## CsRbBi2S4 in C2, (100) surface, 19.6 Å film
r²SCAN results
electron affinity: 2.9 eV

## tetragonal AlB2N2P in I-4m2, (100) facet, 5.9 Å slab
HISS results
remark: doubtful: the cells may differ in a second way, such as a distortion that only some of them made, so their differences needn't come from the stated change
electron affinity: 3.4 eV

## cesium rubidium iodide (Cs3Rb2I5), (100)-oriented film, ~8 Å thick ({211} of the parent cubic lattice), outermost Cs replaced by K
r²SCAN results
electron affinity: 1.8 eV

## NbOBr2, 2D slab
HISS+SOC results
electron affinity: 4.3 eV

## monoclinic indium gallium selenide (InGaSe3) in Cc, (010) facet, 11.9 Å slab
r2SCAN+D3(BJ)-ATM results
electron affinity: 4.4 eV

## tetragonal hafnium molybdenum oxide (HfMoO4) in I4_1/amd, (110) facet, 5.3 Å slab
HSE results
electron affinity: 2.4 eV

## Al2BP2As in I-4m2, (100) surface, 3.6 Å film
GGA-PBEsol results
electron affinity: 3.6 eV

## Ge5Si in C2/m, (110) surface, 7.6 Å film, hydrogen-capped
GGA-PBEsol results
electron affinity: 3.1 eV

## orthorhombic mercury zinc sulfide (HgZnS2) in Pna2_1, (010) facet, 4.0 Å slab
GGA-PBEsol results
electron affinity: 3.9 eV

## ZrF4 in P21/c, (001) surface, 15.3 Å film
r²SCAN results
electron affinity: 5.0 eV

## trigonal yttrium silver selenide (YAgSe2) in P-3m1, (11-20) facet, 16.1 Å slab
mBEEF results
electron affinity: 3.7 eV

## Pb2SeTe in R3m, (11-20) surface, 4.3 Å film
r²SCAN results
electron affinity: 3.6 eV